Task: estimate the GGA-PBEsol result for As3In4P (space group #121).
Answer: elastic stiffness constant C44 37.20 GPa, Poisson's ratio (Hill) 0.294, Vickers hardness predicted by an empirical model 4.200 GPa, polycrystalline longitudinal sound velocity 4.202 km s⁻¹, S-wave velocity of the polycrystalline material 2.271 km s⁻¹ and Debye characteristic temperature from elastic data 249.9 K

Task: estimate the HSE result for Ba2CrO6Sb (space group #225).
Answer: electron effective mass m* 0.49 m₀

Task: estimate the HSE result for TiMoGe (space group I4/mmm).
Answer: theoretical band gap 0.00 eV

Q: What does DFT-LDA give for NbTiSSe3 (space group P3m1)?
A: The average volume per atom is 19.9 Å^3/atom.

Q: What does PET-OMat-S (machine-learned potential) give for ε-Ti2N (space group P42/mnm) (+1.5% uniaxial strain along [110], other dimensions held)?
A: The strain energy Es is 2.846 meV per atom and the applied uniaxial stress (σ > 0 for tension) is 4.370 GPa.

Q: What does PBEsol on HSE06 bands with spin–orbit coupling give for In2N4ScY (space group #99) (uniaxial [001] strain of -3%) (remark: doubtful)?
A: The directionally averaged electron mobility at room temperature is 100.3 cm² V⁻¹ s⁻¹, the electron mobility along the stress direction at room temperature is 0.002 cm² V⁻¹ s⁻¹, the mean transverse electron mobility (⊥ to the loading axis, 300 K) is 150.4 cm² V⁻¹ s⁻¹ and the hole mobility parallel to the applied stress at room temperature is 81.75 cm² V⁻¹ s⁻¹.

Task: estimate the PBEsol+D3(BJ) result for CsKBe2Br6 (space group Cm).
Answer: average volume per atom 28.0 Å^3/atom

Task: estimate the RPA@PBEsol result for NiPt2W (space group #139) (remark: doubtful: it includes the strain energy of another functional's geometry).
Answer: formation enthalpy -0.26 eV atom⁻¹